Calculated properties

With RPBE//rev-vdW-DF2, we obtain for CH3 adsorbed on Al-terminated RuAl(100) precovered with 2.5 acac per nm² (1.61 nm² cell, acac: acetylacetonate) (remark: the same calculation in rev-vdW-DF2 missed its lab check on clean surfaces; the clean surface's cell may differ in width) a weakening of adsorption relative to the clean surface (positive if weaker) of 0.16 eV.
Calculations on CHOH on CO-precovered Mo(110) (7.1 CO/nm²) (1.12 nm² cell) with rev-vdW-DF2 (remark: this method missed its lab check on clean surfaces; an adsorbed state may be short-lived) yield a weakening of adsorption relative to the clean surface (positive if weaker) of 0.18 eV.